First-principles data

| formula | space group | system | theory | remark | result | observed |
|---|---|---|---|---|---|---|
| rhombohedral MnCl3 | R-3c | - | r²SCAN+rVV10 | - | crystal density 3.17 g/cm^3; decomposition energy ΔE_d (compound minus competing phases) 71 meV/atom; cohesive energy per atom 3.19 eV atom⁻¹ | - |
| hexagonal SrZnGe | P6_3/mmc | - | r2SCAN | - | cell volume per atom 24.4 Å³/atom | - |
| tetragonal Li2CaGeO4 | I-42m | - | HSE06 | - | calculated E_gap 6.21 eV | - |
| monoclinic BaSb2S4 | C2/m | - | r²SCAN+rVV10 with independent particles and HSE06's gap | - | ion-clamped dielectric constant within the independent-particle approximation (IPA) 9.73; spread in the absorption edge across light polarizations 0.71 eV; maximum theoretical power conversion efficiency (PCE) of a solar absorber layer 500 nm thick 16.8 %; linear absorption coefficient at a wavelength of 589 nm 11.13 per μm | - |
| tetragonal KN3 | I4/mcm | - | r²SCAN+rVV10 | - | crystal density 2.13 g/cm^3; decomposition energy ΔE_d (compound minus competing phases) -36 meV/atom; cohesive energy per atom 4.07 eV atom⁻¹ | density = 2.04 g/cm³ (body-centred tetragonal) |
| orthorhombic Ba(SeH)I | P2_12_12_1 | - | r²SCAN+rVV10 | - | magnetization M 0.00 Bohr magnetons per atom | - |
| triclinic Sr3Ru(CN)4 | P-1 | - | r²SCAN+rVV10 | - | cell volume per atom 17.1 Å³/atom | - |
| cubic MgZnSi | F-43m | - | HSE06 | - | E_form 0.05 eV atom⁻¹ | - |
| tetragonal NaMg4(AsO4)3 | I-42d | - | r2SCAN | without LO-TO splitting | highest-frequency Γ mode without LO–TO splitting 881 cm-1 | - |
| defect chalcopyrite HgGa2Te4 | - | - | HSE06 | - | calculated smallest direct band-gap energy E_g,dir 1.47 eV | - |
| orthorhombic KSrAs | Pnma | - | r²SCAN+rVV10 | - | E_form -1.01 eV atom⁻¹ | - |
| HfI2 | P21/m | - | r²SCAN+rVV10 | - | E_form -0.84 eV atom⁻¹ | - |
| orthorhombic Zr2HCl6 | Amm2 | - | optB86b-vdW | - | E_form -1.71 eV atom⁻¹ | - |
| cubic BaHg | Pm-3m | - | r²SCAN+rVV10 | - | magnetization M 0.00 Bohr magnetons per atom | - |
| orthorhombic Mo4Ni3Al5B4 | Pmm2 | - | r2SCAN | - | compression modulus 211 GPa | - |
| monoclinic Ba3In2P4 | C2/c | temperature: 300 | Boltzmann equation in PET-MAD, on a structure that the potential relaxed and DFT didn't | - | relative weight of the Wigner coherence term in κ_lat at 300 K (BTE with an ML interatomic potential) 9 %; Γ_4ph/Γ_total of heat-carrying modes (300 K, BTE, ML potential) 8 %; Λ at κ_cum/κ_L = 0.5 (MLP-based phonon BTE, 300 K) 31.8 nm | - |